GGA-PBEsol predicts that the O interstitial at the (-5 -3 4)/(-3 2 1) asymmetric GB (31°) of θ-CuAl2 (position 12 in the MLIP stability order of 88 sites (most stable = 1), coverage of 0.91 solute atoms per nm²) (remark: not checked against measurements) has an impurity segregation energy measured from its most stable position in bulk CuAl2 (negative if trapped) of 0.19 eV.